Computed values

r2SCAN meta-GGA run on Ru in P63/mmc, #194, ordered S-for-Ru substitution (1 per 16 Ru sites), neutral Ru15S cell of symmetry Pm, in tension along [0001], other stresses relaxed (remark: the cell distorts with no load, and only one orientation of that was followed) finished: true stress at 10% tensile strain = 28.9 GPa, true stress at 12.5% tensile strain = 24.5 GPa